Simulation summary

Ge3 Se2 Sn3 Te4 in Cm, at 3 gigapascals / r²SCAN+rVV10 / d_max from Ge to its first coordination shell 3.007 angstrom / (V − V_0)/V_0 -6.773 %
Ag1 Ga1 Pt2 in P4/mmm / AM05 / DOS within ~0.2 eV of E_F 0.228 states/eV per atom / mean Fermi speed 10.56 10⁵ m/s
Ba3 S1 Se2 in P3̄m1, in the unit cell of Pb₃SSe₂ / PBE0 / calculated E_gap 2.99 eV
As1 Ba1 Mn2 P1 in I4mm / HSE (remark: doubtful: it relaxed to a cell whose proportions differ from the given one's by over 8%) / K_0 46 GPa
Ca1 Rb2 Te4 Th1 in P2/m / r²SCAN / crystallographic density D_x 4.984 g/cc / average nearest-neighbour interatomic distance 3.283 angstrom / lattice parameter a 8.011 angstrom / cell length b 4.674 angstrom / length of lattice vector c 8.897 angstrom / β angle of the conventional unit cell 107.6 °
BeCd2ZnTe4 in R3m, +3% biaxial strain in the (0001) plane / HSE / lowest q = 0 optical phonon frequency ν_opt (minus sign if imaginary) 28.55 cm⁻¹
Cu2 In1 Pd2 Sn1 in I4mm / vdW-DF-cx / DOS within ~0.2 eV of E_F 0.404 states/eV per atom
Au3 Cu5 in Cmmm, biaxial ε_∥ = -2.4%, (001) plane / MACE-MPA-0 (machine-learned potential) (remark: without LO-TO splitting) / highest-frequency Γ mode without LO–TO splitting 209 cm⁻¹